[PBEsol] Ru2PtAl3 [P2/m]: calculated band gap = 0.00 eV